Computed values

DFT-r2SCAN predicts that BaLa3Ru2 (P6/mmm) has a formation energy of -0.1 eV per atom.

DFT-r2SCAN predicts that Zr3Sn2C2 (P-3m1) has a formation energy of -0.8 eV per atom.

DFT-r2SCAN gives BaAcAl6 (Amm2) a formation energy of -0.3 eV per atom.

DFT-r2SCAN predicts that SrB2S4 (R-3) has a formation energy of -1.1 eV per atom.

DFT-r2SCAN gives CaPd3 (Pm-3m) a formation energy of -0.5 eV per atom.

r²SCAN+rVV10 predicts that Na2Sn(OH)6 (R-3) has a formation energy of -1.5 eV per atom.

DFT-r2SCAN predicts that Li2Mg2AlP3 (Imm2) has a formation energy of -0.8 eV per atom.

r²SCAN+rVV10 gives Zn3BN3 (P63/mmc) a formation energy of -0.4 eV per atom.